{"compound": "V4AuAlB2", "space_group": "P-6m2", "method": "DFT (r2SCAN)", "formation energy [eV per atom]": -0.32}
{"compound": "Ni20Mg3B6", "space_group": "Fm-3m", "method": "DFT-PBE", "formation energy [eV per atom]": -0.31}
{"compound": "K2TeF2Cl4", "space_group": "I4/mmm", "method": "DFT (r2SCAN)", "formation energy [eV per atom]": -1.79}
{"compound": "Tl2ScYTe4", "space_group": "P2/m", "method": "PET-OMAD-S (machine-learned potential)", "formation energy [eV per atom]": -0.97}